Simulation summary

We ran DFT-r2SCAN on Ra2ScOsO6 (space group Fm-3m) and found that its field gradient Vzz (O) is 7.00 ×10²¹ V/m², its field gradient's asymmetry (O) is 0.03, its quadrupole coupling size (O) is 4.33 MHz and its highest NQR line (O) is 1.30 MHz.